A15 W, +0.75% (001) biaxial strain
functional: PBEsol
electronic density of states near the Fermi level (within about 0.2 eV): 0.312 states/eV per atom
strain-induced change in total energy: 3.940 meV per atom
mean biaxial stress (tension positive): 5.203 GPa

tetragonal BaLaRu2Ge2 in #99
functional: LDA
electronic density of states near the Fermi level (within about 0.2 eV): 0.716 states/eV per atom

tetragonal Cd4SnS5 in #139
functional: PBEsol
electronic density of states near the Fermi level (within about 0.2 eV): 0.128 states/eV per atom
Hill-averaged shear modulus G_H: 33.22 GPa
VRH Young's modulus: 87.10 GPa
c11: 113.2 GPa
c12: 66.45 GPa
c13: 47.87 GPa

cubic MnCo2 in #227
functional: PBEsol
electronic density of states near the Fermi level (within about 0.2 eV): 1.103 states/eV per atom
spin polarisation in the vicinity of the Fermi level: -55.39 %
Hill-averaged shear modulus G_H: 71.11 GPa
VRH Young's modulus: 189.0 GPa
c11: 244.7 GPa
c12: 154.0 GPa

cubic ZrAl3
functional: HISS
electronic density of states near the Fermi level (within about 0.2 eV): 0.445 states/eV per atom
Fermi-surface average of v_F: 7.509 10⁵ m/s

BaVN3 in Cmcm, at 16 GPa
functional: BLYP
electronic density of states near the Fermi level (within about 0.2 eV): 0.175 states/eV per atom

MgCuZn2 in Cmmm, on the lattice of MgAgZn2
functional: BEEF-vdW
electronic density of states near the Fermi level (within about 0.2 eV): 0.322 states/eV per atom
Fermi-surface average of v_F: 10.13 10⁵ m/s

Ta3B4 in Immm
functional: SOGGA
electronic density of states near the Fermi level (within about 0.2 eV): 0.261 states/eV per atom

orthorhombic TiIr in #65, +1.5% (001) biaxial strain
functional: LDA
electronic density of states near the Fermi level (within about 0.2 eV): 0.820 states/eV per atom
Fermi-surface average of v_F: 3.485 10⁵ m/s

orthorhombic CaZn2 in #74
functional: HISS
electronic density of states near the Fermi level (within about 0.2 eV): 0.389 states/eV per atom

monoclinic AuAsTe4 in #12, -0.75% [100] uniaxial strain
functional: r²SCAN
electronic density of states near the Fermi level (within about 0.2 eV): 0.473 states/eV per atom
strain-induced change in total energy: 0.186 meV per atom
uniaxial stress (tension positive): -0.302 GPa

cubic CaCu4In in #216
functional: v2-sregTM
electronic density of states near the Fermi level (within about 0.2 eV): 0.470 states/eV per atom

NiAs-type ScTe, -1% (11-20) biaxial strain
functional: TPSS
electronic density of states near the Fermi level (within about 0.2 eV): 0.805 states/eV per atom

tetragonal HfIn2Tl in #119
functional: r²SCAN+SOC
electronic density of states near the Fermi level (within about 0.2 eV): 0.334 states/eV per atom
Fermi-surface average of v_F: 7.119 10⁵ m/s

AlB2-type TiB2, -2.25% [11-20] uniaxial strain
functional: r²SCAN+rVV10
electronic density of states near the Fermi level (within about 0.2 eV): 0.129 states/eV per atom
strain-induced change in total energy: 9.325 meV per atom
uniaxial stress (tension positive): -15.57 GPa

tetragonal W4MoC4 in #87, with the lattice vectors of Ta4MoC4
functional: PBEsol
electronic density of states near the Fermi level (within about 0.2 eV): 0.480 states/eV per atom